Computed values

The Te_{O} defect in baddeleyite-type hafnium oxide (on the O site with 4 Hf neighbours at a mean 2.20 Å, net spin 1 μB at charge +3 and 0 μB at charge +2, in a metastable form at charge +2) was studied in DD-r2SCAN (remark: it has rearranged away from the named sites; one charge is never the lowest (negative U); such values missed their lab check), where its vertical transition energy for radiative electron capture, initial charge state +3 equals 2.37 eV and its E_opt (vertical), electron photoionization to the conduction band from charge +2 equals 4.99 eV.